{"compound": "bare (110)-oriented surface of rutile-structured TiO2", "system": "O atom (in C2H3O2; bonded to C, and to Ti of the surface; one of 2 alike) of reacted acetic acid (split into C2H3O2 (on Ti) and H (on O)), coverage 0.87 × 10¹⁴ cm⁻²", "method": "PBEsol ΔSCF on r²SCAN+rVV10 geometries", "remark": "other products may be lower", "binding energy E_b of the oxygen 1s level with respect to the vacuum level of the surface without adsorbates (calibrated to one measured line) [eV]": 537.86, "O 1s chemical shift referenced to the substrate's own O 1s line [eV]": 1.74}
{"compound": "OH-terminated m-HfO2(-111) (terminal OH: 2.3 nm⁻², bridging OH: 2.3 nm⁻²)", "system": "surface O atom (bonded to H and Hf, and to Ti of the adsorbate; 0.1 Å above the adsorbate-free surface's top heavy atom) beside intact adsorbed TiF4, coverage 0.76 × 10¹⁴ cm⁻²", "method": "r²SCAN ΔSCF on r²SCAN+rVV10 geometries", "remark": "its lab check passed, but had no case like this", "binding energy E_b of the oxygen 1s level with respect to the vacuum level of the surface without adsorbates (calibrated to one measured line) [eV]": 537.14, "O 1s chemical shift referenced to the substrate's own O 1s line [eV]": 1.94, "O 1s CLS in the initial-state approximation, relative to the substrate peak [eV]": 0.81, "O 1s XPS shift due to final-state effects, measured from the substrate's own peak [eV]": 1.13}
{"compound": "amorphous SiO2 with 4.1 OH groups/nm²", "system": "surface O atom (bonded to Si, and to Nb of the adsorbate; 0.2 Å below the adsorbate-free surface's top heavy atom) beside the adsorbed product of the step O-H* + O-NbF4* → (O)2NbF3* + HF (earlier: NbF5 monomer binds at O-H and loses F as HF), coverage 0.69 × 10¹⁴ cm⁻²", "method": "PBEsol ΔSCF on r²SCAN+rVV10 geometries", "remark": "its lab check passed, but had no case like this; one small patch, and a learned potential made the glass; the surface is metastable, as it has a lower form; the product may have lower forms", "binding energy E_b of the oxygen 1s level with respect to the vacuum level of the surface without adsorbates (calibrated to one measured line) [eV]": 538.09, "O 1s chemical shift referenced to the substrate's own O 1s line [eV]": -0.07}